Simulation summary

With PBEsol on rescaled r2SCAN geometries, we obtain for N bound to the Si vacancy in NiSi<sub>2</sub> (space group Fm-3m) (N adjacent to 3 Si and 1 Ni) (remark: not checked against measurements) an E<sub>b</sub> of interstitial N to the vacancy (no ZPE, E<sub>b</sub> > 0 for attraction) of 0.25 eV and a trapping energy of interstitial nitrogen at the vacancy (positive if trapping is favourable, including r2SCAN zero-point energy) of 0.25 eV.
With PBEsol on rescaled r2SCAN geometries, we obtain for N trapped at a vacancy of Si in Mo3Si (space group Pm-3n) (N next to 4 Mo, one Mo atom moved from its own site to a site of Si) (remark: not checked against measurements) an E<sub>b</sub> of interstitial N to the vacancy (no ZPE, E<sub>b</sub> > 0 for attraction) of 2.18 eV and a trapping energy of interstitial nitrogen at the vacancy (positive if trapping is favourable, including r2SCAN zero-point energy) of 2.20 eV.
With PBEsol on rescaled r2SCAN geometries, we obtain for N bound to the Ta vacancy in Ta<sub>2</sub>C (space group P-3m1) (N adjacent to 5 Ta and 1 C, with off-site displacement of host C) (remark: not checked against measurements) an E<sub>b</sub> of interstitial N to the vacancy (no ZPE, E<sub>b</sub> > 0 for attraction) of 1.15 eV and a trapping energy of interstitial nitrogen at the vacancy (positive if trapping is favourable, including r2SCAN zero-point energy) of 1.15 eV.